According to r²SCAN, polar orthorhombic (Pca21) ZrO2 with Er on 6.25% of the cation sites and compensating vacancies on 1.56% of the O sites ((111) film at +2% biaxial strain, one quasi-random Zr30Er2O63 cell, single domain, axis 1 the long one and 3 along the polarization as counted from fluorite) (remark: not checked against measurements) has a piezoelectric constant d33,f of a clamped film (along its normal) of 1.24 pm/V.

At the r2SCAN+rVV10 level, orthorhombic Pca2₁ ZrO₂ ((001) film at -1% biaxial strain, single domain, axis 1 the long one and 3 along the polarization as counted from fluorite) (remark: not checked against measurements) shows a piezoelectric constant d33,f of a clamped film (along its normal) of -3.41 pm/V.